DFT results

* Nb$_2$MnFeRuSi (P2$_1$/m, monoclinic): DFT-r2SCAN bulk modulus B$_0$ 207 GPa
* Sr$_2$LaCuNi$_2$Te$_2$O$_{12}$ (P2$_1$, monoclinic): r2SCAN+U bulk modulus B$_0$ 107 GPa
* AcSi (Cmcm, orthorhombic): DFT-r2SCAN bulk modulus B$_0$ 60 GPa
* Ba$_2$PdH$_4$ (Pnma, orthorhombic): r2SCAN+rVV10 bulk modulus B$_0$ 43 GPa
* Cs2Sb2As4Te (P-1): r2SCAN+rVV10 bulk modulus B$_0$ 12 GPa
* Sc$_2$Nb$_2$F$_{13}$ (P-1, triclinic): DFT-r2SCAN bulk modulus B$_0$ 29 GPa
* HfPbBi (Fddd): DFT-r2SCAN bulk modulus B$_0$ 70 GPa
* MnIn$_{23}$As$_7$TeSe$_{24}$ (Cm, monoclinic): r2SCAN+rVV10 bulk modulus B$_0$ 32 GPa
* PbHfO3 (R-3): DFT-r2SCAN bulk modulus B$_0$ 36 GPa [measured: PbHfO3 (orthorhombic perovskite, Pbam): bulk modulus = 142 GPa]
* RbNaNi$_2$Ir$_2$AlSi$_3$ (P4mm, tetragonal): r2SCAN+rVV10 bulk modulus B$_0$ 44 GPa
* Sc$_2$Nb$_5$C$_5$ (P-1, triclinic): DFT-r2SCAN bulk modulus B$_0$ 197 GPa
* Mg$_2$ZnTeO$_6$ (Pna2$_1$, orthorhombic): r2SCAN+rVV10 bulk modulus B$_0$ 144 GPa
* Pd5In2Ge (Pbam): DFT-r2SCAN bulk modulus B$_0$ 142 GPa
* Fe$_{14}$Ru$_4$IrGa$_4$Te$_4$ (P4/mmm, tetragonal): DFT-r2SCAN bulk modulus B$_0$ 108 GPa
* SrY$_{11}$Zn$_2$S$_{10}$ (P2$_1$/m, monoclinic): DFT-r2SCAN bulk modulus B$_0$ 81 GPa
* Dy$_3$Sc$_2$Ga$_3$O$_{12}$ (Ia-3d, cubic): DFT-r2SCAN bulk modulus B$_0$ 169 GPa
* Li$_2$Y$_{14}$IrO$_{14}$I$_7$Br$_{12}$ (P-1, triclinic): DFT-r2SCAN bulk modulus B$_0$ 30 GPa
* Gd$_2$GaHf$_3$N$_3$ (Cmcm, orthorhombic): DFT-r2SCAN bulk modulus B$_0$ 159 GPa
* Ba2NbSi2 (Ibam): r2SCAN+rVV10 bulk modulus B$_0$ 40 GPa
* Ti$_5$Ru$_4$ (P-3m1, trigonal): DFT-r2SCAN bulk modulus B$_0$ 208 GPa
* ScIrGa (Pnma, orthorhombic): DFT-r2SCAN bulk modulus B$_0$ 147 GPa
* SnNb6O16 (C2/c): DFT-r2SCAN bulk modulus B$_0$ 117 GPa
* Zn$_5$O$_4$F$_2$ (Pmn2$_1$, orthorhombic): DFT-r2SCAN bulk modulus B$_0$ 139 GPa
* Sm6Ge2RuS14 (P3): DFT-r2SCAN bulk modulus B$_0$ 70 GPa